DFT results

We ran GGA-PBEsol on the Co3P (101) surface [P4/nmm] and found that its WF is 4.72 eV.
We ran r2SCAN meta-GGA on BaLaAlO4 [P212121] and found that its net spin moment is 0.00 μB per atom.
We ran r2SCAN meta-GGA on the Mg3GeN (310) surface [Pm-3m] and found that its surface energy is 1.01 J m-2.
When La4O5Te [P-3m1] (temperature: 300) is calculated with Boltzmann equation in PET-MAD, on a structure that the potential relaxed and DFT didn't, the mean lattice thermal conductivity κL at room temperature (BTE, machine learning potential) is 2.16 W/(m K), the highest principal lattice thermal conductivity at room temperature from the Peierls–Boltzmann equation with a machine-learned force field is 2.19 W/(m K), the lattice contribution to the thermal conductivity at room temperature, minimized over direction (Boltzmann equation, ML interatomic potential) is 2.12 W/(m K), the ratio of maximum to minimum directional lattice thermal conductivity at room temperature from the Boltzmann transport equation with a machine learning interatomic potential is 1.03, the average isotopically pure lattice thermal conductivity at room temperature (BTE, machine-learning potential) is 2.17 W/(m K) and the average phonon broadening relative to mode frequency at room temperature from the BTE with a machine-learning force field is 4.05 %.
When Sm2VO5 [Pnma] is calculated with r2SCAN+U (remark: 4f moments left out), the highest magnetic moment on any atom is 0.72 Bohr magnetons, the Js is 0.00 T and the FM stabilisation energy against the most favourable competing order is -4 meV per magnetic atom.
We ran r2SCAN+U on Magnéli phase Ti5O9 (remark: without LO-TO splitting) and found that its highest optical phonon frequency at Γ is 784 cm-1.
We ran r2SCAN meta-GGA on MgGeSe3 [C2/m] and found that its net spin moment is 0.00 μB per atom.
We ran Slack's formula on r2SCAN+U+rVV10's elastic constants on NaTi2BrCl8 [P21/m] and found that its κL (Slack, 300 K) is 0.5 W/(m K).
We ran r2SCAN+rVV10 on the Ag2BeGeTe4 (101) surface [I-4] and found that its surface energy is 0.45 J m-2.
We ran Boltzmann equation in the hybrid HSE06 on ZnGa3GeP5 [C2221] (temperature: 300) and found that its average lattice thermal conductivity at room temperature (HSE06) is 55.2 W/(m K), its HSE06 Boltzmann-transport lattice thermal conductivity κl along the poorest-conducting direction at room temperature is 46.88 W/(m K), its ratio of largest to smallest principal lattice thermal conductivity at room temperature from the phonon Boltzmann equation at the HSE06 level is 1.28 and its avg. phonon linewidth/frequency (300 K, BTE, HSE06) is 0.60 %.
When MgHfSb2F12 [P3] is calculated with rev-vdW-DF2, the density ρ is 4.41 g/cm³ and the energy relative to competing phases is 46 meV per atom.
We ran HSE06 hybrid DFT on YSi3O [P-3m1] and found that its theoretical energy band gap is 1.32 eV.
When half-Heusler MgCuSn is calculated with r2SCAN, from the optical spectrum, the intraband plasma frequency is 7.12 eV.
When CaZnAsP [C2/m] is calculated with HSE06 hybrid DFT (remark: without spin-orbit coupling), the theoretical energy band gap is 0.00 eV.
When Cd3Ga2Si2As4S4 [P-4] is calculated with r2SCAN with the gap of HSE06, with independent particles, the extinction coefficient k of the film at 633 nm is 0.00 and the thin-film refractive index (n) at λ = 633 nm is 3.04.
When spinel MgRh2O4 (temperature: 300) is calculated with r2SCAN meta-GGA, the r2SCAN BTE lattice thermal conductivity along c at room temperature is 55.90 W/(m K).
When FeS2O6 [P-1] is calculated with Boltzmann equation in r2SCAN+U, the coherence fraction κC/κL at room temperature (r2SCAN+U, BTE) is 15.05 % and the mode-averaged phonon linewidth normalized by frequency at room temperature in r2SCAN with a Hubbard U correction is 3.8 %.
When AgZn2GaTe4 [I-42m] (temperature: 600, bands: hse06, carriers: holes, doping: 19) is calculated with AMSET without the carriers' screening of phonons (r2SCAN's bands fitted to HSE06's, with spin-orbit coupling), the AMSET-predicted Seebeck coefficient α at nh = 10¹⁹ cm⁻³ and T = 600 K is 365 uV/K, the maximum p-type power factor at 600 K from AMSET is 16.5 μW/(cm K²), the (S²σ)_max for hole doping along the highest-PF axis (AMSET, T = 600 K) is 16.7 μW/(cm K²), the AMSET p-type PF_best/PF_worst at 600 K and the optimal doping for the best axis is 1.0 and the p-type zT_max at 600 K for an assumed κ_lat is 0.64.
When Mg2As2Te2Se3 [P-3m1] (temperature: 600, carriers: electrons, doping: 19) is calculated with r2SCAN meta-GGA, the best-to-worst-axis S²σ ratio at 600 K from AMSET, at the electron concentration that maximizes the best-axis S²σ is 5.7, the peak n-type ZT at 600 K with an assumed lattice thermal conductivity is 0.68, the conduction-band deformation potential is 3.7 eV and the electronic relative permittivity εel provided to AMSET is 14.9.
When NaBe6Al4SbO15 [R3m] is calculated with r2SCAN meta-GGA, the E_f is -2.82 eV atom⁻¹.
When SrPb3Dy2Ta2O12 [P21] is calculated with r2SCAN meta-GGA, the elastic shear modulus is 60 GPa and the Young's modulus is 153 GPa.
We ran HSE06 hybrid DFT on Cu3PS4 [Pmn21] and found that its theoretical minimum direct energy gap is 2.37 eV.
When the ZnBe2Te3 (100) surface [Imm2] is calculated with r2SCAN meta-GGA, the surface energy is 0.39 J m-2.
When Li2HgGeTe4 [I-42m] (temperature: 600, bands: hse06, carriers: electrons, doping: 19) is calculated with perturbation theory (r2SCAN), the electronic relative permittivity εel provided to AMSET is 8.5.